Compound & Symmetry & System & Theory & Result \\
\hline
SnMnSe$_4$ & P2/m, monoclinic & ↑↓↑↓ spin order & LDA & electronic density of states near the Fermi level (within about 0.4 eV) 0.532 states/eV per atom; maximum local spin moment 2.428 μB \\
HfTi$_5$CrN$_7$ & R3m, rhombohedral & - & PET-OMat-S (machine-learned potential) & Voigt–Reuss–Hill shear modulus 152.2 GPa; E$_{VRH}$ 381.7 GPa; single-crystal elastic constant C11 467.7 GPa; single-crystal elastic constant C12 161.4 GPa; single-crystal elastic constant C13 167.0 GPa; single-crystal elastic constant C33 406.2 GPa \\